Computed values

formula	space group	case	functional	remark	result
CoSb2-type IrN2	-	Si_Ir, 1 in 12	r²SCAN+D3(BJ)-ATM+SOC	doubtful: the cell isn't fully relaxed	calculated widest gap near the Fermi level 0.228 eV; calculated gap between filled and empty levels 0.000 eV
La6NSe3S2	C2/m	neutral La vacancy (site 1 of 2), 36-atom cell, from the pure elements	DFT-HSE06	doubtful: it includes the strain energy of another functional's geometry	formation energy 2.5 eV
Au1 O1	#88	(110) slab, 7.2 Å film	DFT-r2SCAN	doubtful: the gap is so narrow that the bands may be crossed or inverted	calculated smallest direct gap 0.052 eV
ordered Hf0.5Zr2.5Ru2	#123	-	r²SCAN-L	-	density of states within about 0.4 eV of the Fermi level 0.603 states/eV per atom
Li3 O4 Sb1	#13	(010) slab, 12.2 Å film	DFT-HSE06	-	mean distance to the nearest neighbour 1.960 Å; distance between the film's outermost nuclei 10.98 Å; shortest distance between two atoms 1.861 Å
mu-Ta7Ni6	-	-	MACE-MPA-0 (machine-learned potential)	-	lowest optical phonon at the zone centre (negative if imaginary) 56.14 cm⁻¹
In2 O7 Si2	#12	Ti_Si, 1 in 6	PBEsol+DMFT	-	largest lasting moment of a d shell in the paramagnet 0.000 μB; largest instantaneous moment of a d shell 1.198 μB
Ag1 Sb1 Se3	#12	neutral Se_Ag, 30-atom cell, from the pure elements	vdW-DF2	doubtful: it includes the strain energy of another functional's geometry	formation energy 0.9 eV
Np2 Se5	#137	(001) slab, 5.2 Å film	rVV10	-	calculated band gap 0.0 eV
Co1 Fe2 Ge1	#216	Al_Co, 1 in 8	DFT-PBEsol	-	density of states within about 0.4 eV of the Fermi level 0.628 states/eV per atom; spin polarisation near the Fermi level -7.05 %; net spin moment of the cell 39.98 μB; largest spin moment on one atom 2.668 μB
Cu11 La1 Ni1	#2	neutral V_Cu (next to 12 Cu, 1 La and 1 Ni), 26-atom cell	DFT-r2SCAN	-	mean outward shift of the defect site's first shell of neighbours -0.003 Å; largest shift of a host atom 0.154 Å
Nb2 Si1	#140	-	PET-MAD-S 1.6 (machine-learned potential)	-	volume 16 Å³ per atom